formula & space group & case & method & remark & result \\
\hline
NiRh$_5$ & Cmmm & - & DFT (PBEsol) & without LO-TO splitting & highest-frequency Γ mode without LO–TO splitting 245 cm-1 \\
CuMoO$_4$ (copper molybdate) & P2/c & - & hybrid DFT (HSE06) & - & total magnetic moment per atom 0.17 Bohr magnetons per atom \\
Ga$_2$SeS & R3m & - & r²SCAN+D3(BJ) & - & average electron effective mass 0.40 m_e \\
Al$_4$N$_2$AsSb & Pmm2 & under biaxial strain of -1% in the (100) plane & PET-OMAD-S (machine-learned potential) & doubtful: it relaxed to a cell whose proportions differ from the given one's by over 8% & average volume per atom 16.4 Å³/atom \\